Calculated properties

Formula & Theory & Remark & Work of separation W_sep [J m-2] & Work of adhesion (capped at twice the metal surface energy) [J m-2] & Angle of contact [°] \\
\hline
Pt(001) on a baddeleyite-type HfO₂(111) substrate & r2SCAN+rVV10 & this method failed a lab check: a work of adhesion's change between two substrates & 1.34 & 1.34 & 118 \\